DFT results

We ran HSE06 with spin–orbit coupling on holes in SrS2O7 in P-1 (remark: The holes are so heavy that they may hop rather than move in bands, which the calculation assumes) and found that its maximum S²σ/τ at 600 K is 3.4 ×10¹⁰ W/(m K² s) and its maximum S²σ/τ at 900 K is 2.9 ×10¹⁰ W/(m K² s).
We ran r2SCAN+rVV10 on a magnesium thioaluminate/hafnium nitride bromide van der Waals heterostructure and found that its interface dipole is 0.01 eV.
We ran r²SCAN on BiU₂O₂ in I4/mmm, no. 139 and found that its U 5f electron count per atom (filled states) is 3.0, its band center ε_5f − E_F of occupied U states is -0.79 eV, its O 2p electron count per atom (filled states) is 4.6 and its band center ε_2p − E_F of occupied O states is -5.96 eV.
When the Mössbauer signal from 197Au nuclei in BaAu₂Ga₂Sn in P3̄m1, no. 164 is calculated with r²SCAN, the electric quadrupole splitting at the gold nucleus is 1.33 mm/s, the principal EFG component V_zz at the Au site is 12.6 ×10²¹ V/m² and the asymmetry parameter of the electric field gradient at Au is 0.00.
We ran r2SCAN+U on MnSbO₄ in I4₁md, no. 109 and found that its magnitude of the Sb quadrupole coupling constant is 64.6 MHz and its highest-frequency Sb NQR line is 18.8 MHz.
We ran r²SCAN on ZrAgAu in P2₁/m, no. 11 and found that its principal EFG component V_zz at the Au site is -5.11 ×10²¹ V/m², its asymmetry parameter of the electric field gradient at Au is 0.75, its magnitude of the Au quadrupole coupling constant is 67.6 MHz and its highest-frequency Au NQR line is 36.8 MHz.
When a cadmium self-interstitial (Cdᵢ) in HgCdO₂ in C2/m, no. 12 (at the chemical potentials of the host's decomposition phases) is calculated with r2SCAN with HSE06 band edges (remark: further charges may be stable; The perfect crystal gains by a distortion that a defect or a carrier set off in the larger supercell, so it is probably unstable at 0 K, and these numbers are for the undistorted form), the E_f(q = +2, E_F = E_VBM) is 0.54 eV.
When the YCo₂/4H-SiC(0001) interface is calculated with r²SCAN, the specific interfacial energy is 0.73 J m-2.
We ran r²SCAN on the Mössbauer signal from 197Au nuclei in Fe₂Pd₆Au in C2/m, no. 12 and found that its electric quadrupole splitting at the gold nucleus is -1.26 mm/s, its principal EFG component V_zz at the Au site is -11.6 ×10²¹ V/m² and its asymmetry parameter of the electric field gradient at Au is 0.38.
We ran r²SCAN on the Mössbauer signal from 197Au nuclei in Y₅Ir₂Au in I4/mcm, no. 140 and found that its electric quadrupole splitting at the gold nucleus is -0.09 mm/s, its principal EFG component V_zz at the Au site is -0.84 ×10²¹ V/m² and its asymmetry parameter of the electric field gradient at Au is 0.00.
When NaNp₂F₈ in P1̄, no. 2 is calculated with HSE06, the calculated band gap E_g is 0.15 eV.
We ran r²SCAN on LuNi4Au in F-43m and found that its bandwidth of spin-wave excitations is 497 meV.
When Cs9GaO4 in I4/mcm is calculated with r2SCAN+rVV10, the centre of gravity of the occupied Cs 5p states with respect to the top of the valence band is -10.54 eV, the centre of gravity of the occupied Ga 4s states with respect to the top of the valence band is -6.22 eV and the centre of gravity of the occupied Ga 4p states with respect to the top of the valence band is -4.17 eV.
When ZnNiP₄O₁₂ in C2/c, no. 15 (at a temperature of 300 K) is calculated with r2SCAN+U, the lattice thermal conductivity κ_L of an individual 100 nm crystallite along the a axis is 1.7 W/mK, the lattice thermal conductivity along the b axis within a single 100 nm grain is 2.1 W/mK and the lattice thermal conductivity along the c axis within a single 100 nm grain is 1.7 W/mK.
We ran r²SCAN on Sr₂Ca₃Ga₂ in C2/m, no. 12 and found that its average net Bader charge per Sr atom is 1.11 e, its average net Bader charge per Ca atom is 0.97 e and its average net Bader charge per Ga atom is -2.57 e.
When Ag₄AuF₅ in Immm, no. 71 is calculated with r²SCAN, the principal EFG component V_zz at the Au site is 11.7 ×10²¹ V/m², the asymmetry parameter of the electric field gradient at Au is 0.15, the magnitude of the Au quadrupole coupling constant is 155 MHz and the highest-frequency Au NQR line is 77.6 MHz.